Computed values

transition-state theory with Eckart tunneling on r2SCAN-D4//ωB97X-D3(BJ) predicts that the gas-phase ligand exchange GeH4 + TiCl4 → GeH3Cl + TiHCl3 (remark: not checked against measurements) has a log10 of the rate constant in cm³ molecule⁻¹ s⁻¹ (100 °C, high-pressure limit) of -32.8, a log10 of the rate constant in cm³ molecule⁻¹ s⁻¹ (200 °C, high-pressure limit) of -28.5, a log10 of the rate constant in cm³ molecule⁻¹ s⁻¹ (300 °C, high-pressure limit) of -25.7 and a log10 of the rate constant in cm³ molecule⁻¹ s⁻¹ (400 °C, high-pressure limit) of -23.7.

ωB97X-D3(BJ) gives gaseous Cu(OH)(iPr-amd) (name: (N,N'-diisopropylacetamidinato)(hydroxo)copper) a zero-point energy of 7.035 eV.